Calculated properties

According to DFT (PBEsol), 2-atom Sb cluster on H-passivated Si(111) with one H per surface Si atom (lowest form found, unreacted with the surface) (remark: the same calculation in r2SCAN+rVV10 missed its lab check; rests on an intact structure that is metastable against reacting with the surface) has an E_b/n relative to isolated adatoms (positive = attractive) of 1.68 eV, a detachment energy of one atom to an isolated adatom of 3.35 eV and a per-atom atomization energy of the supported cluster, to free atoms and the bare surface of 1.81 eV.
According to r²SCAN+rVV10, Rh_2/GaN(10-10) (clean surface) (lowest form found, unreacted with the surface) (remark: this method missed its lab check) has an E_b/n relative to isolated adatoms (positive = attractive) of 0.69 eV, a detachment energy of one atom to an isolated adatom of 1.38 eV, a formation energy per atom relative to the bulk metal of 1.95 eV and a per-atom atomization energy of the supported cluster, to free atoms and the bare surface of 3.83 eV.
At the r²SCAN+rVV10 level, Al 6-atom cluster supported on TiN(111) with a complete NH layer occupying the next layer of N sites (lowest form found, unreacted with the surface) (remark: this method missed its lab check; an idealized termination) shows an E_b/n relative to isolated adatoms (positive = attractive) of -0.34 eV, a detachment energy of one atom to an isolated adatom of -0.71 eV, a formation energy per atom relative to the bulk metal of 0.52 eV, a per-atom atomization energy of the supported cluster, to free atoms and the bare surface of 3.22 eV, a ΔE of fission into supported clusters of size 4 and 2 of -0.93 eV and a ΔE of fission into supported clusters of size 3 and 3 of -0.42 eV.
At the r²SCAN+rVV10 level, Rh_2/MgO(100) (clean surface) (lowest form found, unreacted with the surface) (remark: this method missed its lab check) shows an E_b/n relative to isolated adatoms (positive = attractive) of 0.89 eV, a detachment energy of one atom to an isolated adatom of 1.79 eV, a formation energy per atom relative to the bulk metal of 3.38 eV and a per-atom atomization energy of the supported cluster, to free atoms and the bare surface of 2.41 eV.
According to HSE06+D3(BJ)//r²SCAN+rVV10, a 2-atom Ir cluster on α-cristobalite SiO2(101) with 2.4 OSiMe3 and 2.4 OH per nm² (lowest form found, unreacted with the surface) (remark: the same calculation in r2SCAN+rVV10 missed its lab check; may include a change of the surface itself; an atom lies within the surface; rests on an intact structure that is metastable against reacting with the surface) has an E_b/n relative to isolated adatoms (positive = attractive) of 0.85 eV, a detachment energy of one atom to an isolated adatom of 1.70 eV and a per-atom atomization energy of the supported cluster, to free atoms and the bare surface of 2.51 eV.
According to r²SCAN+rVV10, a cluster of 2 Sn atoms on the clean Ta termination of θ-TaN(0001) (lowest form found, unreacted with the surface) (remark: this method missed its lab check; the program warned about an electronic state; the slab's magnetism may be an artefact) has an E_b/n relative to isolated adatoms (positive = attractive) of 0.15 eV, a detachment energy of one atom to an isolated adatom of 0.29 eV and a per-atom atomization energy of the supported cluster, to free atoms and the bare surface of 4.89 eV.
According to r²SCAN+rVV10, the Rh_4 cluster on fluorinated α-Al2O3(0001) (15.3 bridging F/nm²) (lowest form found, unreacted with the surface) (remark: this method missed its lab check) has an E_b/n relative to isolated adatoms (positive = attractive) of 2.29 eV, a detachment energy of one atom to an isolated adatom of 3.60 eV, a formation energy per atom relative to the bulk metal of 3.31 eV, a per-atom atomization energy of the supported cluster, to free atoms and the bare surface of 2.48 eV and a ΔE of fission into supported clusters of size 2 and 2 of 4.18 eV.
According to r²SCAN+rVV10, Ti_6/TaC(100) (clean surface) (lowest form found, unreacted with the surface) (remark: this method missed its lab check; its magnetic state differs between methods) has an E_b/n relative to isolated adatoms (positive = attractive) of 1.00 eV, a detachment energy of one atom to an isolated adatom of 1.56 eV, a formation energy per atom relative to the bulk metal of 0.31 eV, a per-atom atomization energy of the supported cluster, to free atoms and the bare surface of 4.56 eV, a ΔE of fission into supported clusters of size 4 and 2 of 1.51 eV and a ΔE of fission into supported clusters of size 3 and 3 of 2.41 eV.
According to DFT (PBEsol), a supported Co_6 cluster on a graphene sheet (lowest form found, unreacted with the surface) (remark: the same calculation in r2SCAN+rVV10 missed its lab check) has an E_b/n relative to isolated adatoms (positive = attractive) of 1.71 eV, a detachment energy of one atom to an isolated adatom of 3.18 eV, a formation energy per atom relative to the bulk metal of 2.35 eV, a per-atom atomization energy of the supported cluster, to free atoms and the bare surface of 3.47 eV, a ΔE of fission into supported clusters of size 4 and 2 of 3.43 eV and a ΔE of fission into supported clusters of size 3 and 3 of 3.38 eV.
According to r²SCAN+rVV10, Ta_6 cluster adsorbed on Mo(110) (lowest form found, unreacted with the surface) (remark: this method missed its lab check) has an E_b/n relative to isolated adatoms (positive = attractive) of 0.73 eV, a detachment energy of one atom to an isolated adatom of 1.17 eV, a formation energy per atom relative to the bulk metal of 0.50 eV, a per-atom atomization energy of the supported cluster, to free atoms and the bare surface of 7.81 eV, a ΔE of fission into supported clusters of size 4 and 2 of 1.20 eV and a ΔE of fission into supported clusters of size 3 and 3 of 1.36 eV.
At the r²SCAN+rVV10 level, a 6-atom Pd cluster on Cu(111) (lowest form found, unreacted with the surface) (remark: this method missed its lab check; a larger cell may hold a lower, longer shape) shows an E_b/n relative to isolated adatoms (positive = attractive) of 0.50 eV, a detachment energy of one atom to an isolated adatom of 0.77 eV, a per-atom atomization energy of the supported cluster, to free atoms and the bare surface of 4.04 eV, a ΔE of fission into supported clusters of size 4 and 2 of 1.09 eV and a ΔE of fission into supported clusters of size 3 and 3 of 1.16 eV.
At the DFT (PBEsol) level, a 1T-HfS2-monolayer-supported Ti5 cluster (lowest form found, unreacted with the surface) (remark: the same calculation in r2SCAN+rVV10 missed its lab check) shows an E_b/n relative to isolated adatoms (positive = attractive) of -0.15 eV, a detachment energy of one atom to an isolated adatom of 0.45 eV, a formation energy per atom relative to the bulk metal of 0.64 eV, a per-atom atomization energy of the supported cluster, to free atoms and the bare surface of 5.18 eV and a ΔE of fission into supported clusters of size 3 and 2 of -0.44 eV.
According to DFT (PBEsol), a 5-atom Mo cluster on Ta(110) (lowest form found, unreacted with the surface) (remark: the same calculation in r2SCAN+rVV10 missed its lab check) has an E_b/n relative to isolated adatoms (positive = attractive) of 0.58 eV, a detachment energy of one atom to an isolated adatom of 0.61 eV, a formation energy per atom relative to the bulk metal of 0.71 eV, a per-atom atomization energy of the supported cluster, to free atoms and the bare surface of 6.41 eV and a ΔE of fission into supported clusters of size 3 and 2 of 1.08 eV.
According to DFT (PBEsol), a cluster of 2 rhodium atoms on the ruthenium (0001) surface with a quarter monolayer of oxygen ordered (2×2) in hcp hollow sites (lowest form found, unreacted with the surface) (remark: the same calculation in r2SCAN+rVV10 missed its lab check) has an E_b/n relative to isolated adatoms (positive = attractive) of 0.34 eV, a detachment energy of one atom to an isolated adatom of 0.68 eV, a formation energy per atom relative to the bulk metal of 1.47 eV and a per-atom atomization energy of the supported cluster, to free atoms and the bare surface of 5.21 eV.
According to DFT (PBEsol), Ti_2 cluster on monolayer WS2 (lowest form found, unreacted with the surface) (remark: the same calculation in r2SCAN+rVV10 missed its lab check; rests on an intact structure that is metastable against reacting with the surface) has an E_b/n relative to isolated adatoms (positive = attractive) of 0.82 eV, a detachment energy of one atom to an isolated adatom of 1.64 eV, a formation energy per atom relative to the bulk metal of 2.49 eV and a per-atom atomization energy of the supported cluster, to free atoms and the bare surface of 3.33 eV.
According to r²SCAN+rVV10, Cu_5/ZrN(100) (clean surface) (lowest form found, unreacted with the surface) (remark: this method missed its lab check) has an E_b/n relative to isolated adatoms (positive = attractive) of 0.78 eV, a formation energy per atom relative to the bulk metal of 0.88 eV, a per-atom atomization energy of the supported cluster, to free atoms and the bare surface of 3.26 eV and a ΔE of fission into supported clusters of size 3 and 2 of 1.71 eV.
At the rev-vdW-DF2 level, a 2-atom Ir cluster on chlorinated monoclinic HfO2(-111), with 2.3 terminal Cl and 6.9 bridging Cl per nm² (lowest form found, including any reaction with the surface) (remark: the same calculation in r2SCAN+rVV10 missed its lab check; may include a change of the surface itself; it reacts with the surface, and a lower structure may well be missing) shows an E_b/n relative to isolated adatoms (positive = attractive) of 0.63 eV, a formation energy per atom relative to the bulk metal of 2.76 eV and a per-atom atomization energy of the supported cluster, to free atoms and the bare surface of 4.94 eV.
According to DFT (PBEsol), a 5-atom Co cluster on bare β-Si3N4(0001) (lowest form found, unreacted with the surface) (remark: the same calculation in r2SCAN+rVV10 missed its lab check; the surface is metastable, as it has a lower form) has an E_b/n relative to isolated adatoms (positive = attractive) of -0.08 eV, a formation energy per atom relative to the bulk metal of 0.78 eV, a per-atom atomization energy of the supported cluster, to free atoms and the bare surface of 5.04 eV and a ΔE of fission into supported clusters of size 3 and 2 of -0.68 eV.
At the RPBE level, a 2-atom Pt cluster on bare β-Mo2N(001) (lowest form found, unreacted with the surface) (remark: the same calculation in r2SCAN+rVV10 missed its lab check; rests on an intact structure that is metastable against reacting with the surface; the flat form may be barely stable, or a saddle) shows an E_b/n relative to isolated adatoms (positive = attractive) of -0.78 eV, a detachment energy of one atom to an isolated adatom of -1.56 eV, a formation energy per atom relative to the bulk metal of 0.48 eV and a per-atom atomization energy of the supported cluster, to free atoms and the bare surface of 4.35 eV.
According to r²SCAN+rVV10, Ir_4 cluster adsorbed on W(110) (lowest form found, unreacted with the surface) (remark: this method missed its lab check) has an E_b/n relative to isolated adatoms (positive = attractive) of 0.19 eV, a detachment energy of one atom to an isolated adatom of 0.42 eV, a formation energy per atom relative to the bulk metal of -0.38 eV, a per-atom atomization energy of the supported cluster, to free atoms and the bare surface of 7.95 eV and a ΔE of fission into supported clusters of size 2 and 2 of 0.75 eV.
According to rev-vdW-DF2, cluster of 5 Ni atoms on freestanding single-layer MoS2 with one S vacancy per 16 top-layer S sites (lowest form found, unreacted with the surface) (remark: the same calculation in r2SCAN+rVV10 missed its lab check; each separated part has a vacancy of its own; rests on an intact structure that is metastable against reacting with the surface) has an E_b/n relative to isolated adatoms (positive = attractive) of -0.61 eV, a detachment energy of one atom to an isolated adatom of -0.78 eV and a ΔE of fission into supported clusters of size 3 and 2 of -0.71 eV.
At the rev-vdW-DF2 level, a 3-atom Pt cluster on monolayer 1T-SnS2 (lowest form found, including any reaction with the surface) (remark: the same calculation in r2SCAN+rVV10 missed its lab check; it reacts with the surface, and a lower structure may well be missing) shows an E_b/n relative to isolated adatoms (positive = attractive) of 0.62 eV and a formation energy per atom relative to the bulk metal of 0.23 eV.
At the DFT (PBEsol) level, Ir_3/Si0.5Ge0.5(100)-(2×1) with each surface dimer atom capped by one H (lowest form found, including any reaction with the surface) (remark: the same calculation in r2SCAN+rVV10 missed its lab check; may include a change of the surface itself; it reacts with the surface, and a lower structure may well be missing) shows an E_b/n relative to isolated adatoms (positive = attractive) of 1.02 eV, a formation energy per atom relative to the bulk metal of 0.73 eV and a per-atom atomization energy of the supported cluster, to free atoms and the bare surface of 7.64 eV.
At the HSE06+D3(BJ)//r²SCAN+rVV10 level, a 2-atom W cluster on Ge(100)-(2×1), with one H on each dimer atom (lowest form found, including any reaction with the surface) (remark: the same calculation in r2SCAN+rVV10 missed its lab check; it reacts with the surface, and a lower structure may well be missing) shows an E_b/n relative to isolated adatoms (positive = attractive) of 1.41 eV and a per-atom atomization energy of the supported cluster, to free atoms and the bare surface of 5.52 eV.